Compound	Space group	Method	Mean bond length between the Au site and its 4 nearest neighbours [Å]
monoclinic In4AuAlAs5P	Cm, No. 8	DFT (PBE)	2.535